Computed values

rev-vdW-DF2 run on the reaction CH3C(O)O* → CH2C(O)O* + H* on Rh(100) (remark: this method missed its lab check) finished: ETS − EIS, with the adsorbed reactant as initial state = 0.59 eV
rev-vdW-DF2 run on the reaction Ni(CH3N(CH2)CH2CH2N(CH3)CH3)* → Ni* + CH3N(CH2)CH2CH2N(CH3)CH3* on Al-terminated Ni2Al3(10-11) (remark: this method missed its lab check; the surface itself rearranges) finished: ETS − EIS, with the adsorbed reactant as initial state = 1.09 eV
rev-vdW-DF2 run on reaction Ni(tmeda)Cl2* → Ni(CH3N(CH2)CH2CH2N(CH3)CH3)Cl2* + H* on Ni/Si-terminated NiSi(111) precovered with 2.6 H per nm², 1.54 nm² cell, tmeda: tetramethylethylenediamine (remark: this method missed its lab check on clean surfaces' barriers; an adsorbed state may be short-lived; only an estimate, as no saddle converged) finished: ETS − EIS, with the adsorbed reactant as initial state = 2.27 eV
optB88-vdW//rev-vdW-DF2 run on Ir(CH2CHCH2)(CO)3* → Ir(CO)3* + CH2CHCH2* on NH-precovered Ir(211) (7.7 NH/nm²), simulation cell of 1.82 nm² in the surface plane (remark: the same calculation in rev-vdW-DF2 missed its lab check on clean surfaces' barriers; an adsorbed state may be short-lived; it may split as it lands; the barrier may be far too high, as the path may not begin at the reactant's lowest pose) finished: ETS − EIS, with the adsorbed reactant as initial state = 1.17 eV
RPBE//rev-vdW-DF2 run on Al(CH3CH(CH2)CH3)F2(ad) dissociation to Al(CH3CH(CH2)CH3)F(ad) + F(ad) over NiAl(100) (Al termination) finished: ETS − EIS, with the adsorbed reactant as initial state = 0.29 eV, apparent activation energy relative to the gas-phase reactant = -1.46 eV
optB88-vdW//rev-vdW-DF2 run on SiH2I2(ads) → SiH2I(ads) + I(ads) on CoSi2(111) (Si termination, Co precoverage 5.4 nm⁻²), simulation cell of 1.12 nm² in the surface plane (remark: the same calculation in rev-vdW-DF2 missed its lab check on clean surfaces' barriers; an adsorbed state may be short-lived; it may split as it lands; the saddle has no imaginary mode on a rigid slab; the barrier may be too low, as DFT didn't follow the whole path; an earlier saddle may be higher) finished: ETS − EIS, with the adsorbed reactant as initial state = 0.06 eV
optB88-vdW//rev-vdW-DF2 run on reaction Ru(hfac)2(CO)2* → Ru(CF3C(O)CC(CF3)O)(hfac)(CO)2* + H* on Ru(0001) precovered with 15.7 Zn per nm², 1.59 nm² cell, hfac: hexafluoroacetylacetonate (remark: the same calculation in rev-vdW-DF2 missed its lab check on clean surfaces' barriers; the barrier may be too high, as the path starts above the reactants' lowest state) finished: ETS − EIS, with the adsorbed reactant as initial state = 2.41 eV, apparent activation energy relative to the gas-phase reactant = 1.75 eV
rev-vdW-DF2 run on reaction Mo(CH2CHCH2)Cp(CO)2* → Mo(CH2CCH2)Cp(CO)2* + H* on Mo(321) precovered with 10.8 H per nm², simulation cell of 1.67 nm² in the surface plane (remark: this method missed its lab check on clean surfaces' barriers; an adsorbate's ring lies on the surface, and has nearly left its metal; the barrier may be too low, as DFT didn't follow the whole path) finished: ETS − EIS, with the adsorbed reactant as initial state = 0.19 eV
r2SCAN+rVV10//rev-vdW-DF2 run on Al(N(CH3)2)F2* → AlF2* + N(CH3)2* on RuAl(110) (mixed Al/Ru termination) (remark: the same calculation in rev-vdW-DF2 missed its lab check; the slab's lower magnetic state isn't used; the top lies below the separated reactants or products) finished: ETS − EIS, with the adsorbed reactant as initial state = 0.46 eV, apparent activation energy relative to the gas-phase reactant = -2.15 eV
RPBE//rev-vdW-DF2 run on reaction SiHCl3* → SiCl3* + H* on Si-terminated tetragonal WSi2(112) precovered with 9.6 CO per nm², simulation cell of 1.24 nm² in the surface plane (remark: the surface itself rearranges; the layer rearranges into a lower form than its reference; the layer has a lower arrangement that the search missed; the barrier may be far too high, as the path may not begin at the reactant's lowest pose; the saddle has no imaginary mode on a rigid slab; a structure isn't fully relaxed; counts from the reactant's rearranged layer; the top may be too high, as its layer is in a higher form than the reactant's; the search may have missed a lower arrangement of the layer; may include a further rebuilding of the surface; the layer is metastable; the saddle is mainly another motion than the bond's breaking; the reactant is unbound in this method, so this means little) finished: ETS − EIS, with the adsorbed reactant as initial state = 1.66 eV
rev-vdW-DF2 run on reaction Al(hfac)Cl2* → AlCl2* + hfac* on Al/Cu-terminated θ-CuAl2(101), hfac: hexafluoroacetylacetonate (remark: this method missed its lab check; the surface itself rearranges; DFT didn't follow the whole path) finished: ETS − EIS, with the adsorbed reactant as initial state = 0.96 eV